Computed values

Compound & System & Method & Remark & C_Q (e²qQ/h) of ¹⁷O [MHz] \\
\hline
amorphous InGaO_x (In/Ga = 1/5) & O atom (bonded to 3 Ga; to 1 In and 3 Ga without the defect; 2.89 Å from the defect) at an O vacancy (charge 0; the missing O was bonded to 3 Ga; nearest metals Ga at 1.5 Å, Ga at 1.6 Å, Ga at 2.1 Å, Ga at 3.3 Å and Ga at 3.4 Å) & HSE06 on r²SCAN geometries & such values missed their lab check; a learned potential made the glass & 3.08 \\
amorphous InGaO_x (In/Ga = 3/1) & O atom (bonded to 4 In; 3.39 Å from the defect) at an O vacancy holding two H (charge +2; as one H on metal and a hydroxyl; the missing O was bonded to 3 In and 1 Ga; nearest metals In at 2.1 Å, Ga at 2.2 Å, In at 2.2 Å, In at 2.5 Å and In at 3.4 Å) & LAK on r²SCAN geometries & such values missed their lab check; a learned potential made the glass & -2.14 \\